compound, case, functional, shortest Zn–O bond distance to the ligand's carboxyl O [angstrom], longest bond distance between Zn and a carboxyl O of the ligand [angstrom], d(Zn–OH) [angstrom], shortest Zn–O(aqua) bond length [angstrom], maximum Zn–O distance to coordinated water [angstrom]
[Zn(C2O4)(OH)(H2O)2]⁻(aq), "distorted trigonal bipyramidal, singlet, ligand bound by 2 carboxyl O; ligand, in any protonation state: oxalate", B3LYP-D4/C-PCM with no outer waters, 2.038, 2.110, 1.918, 2.128, 2.202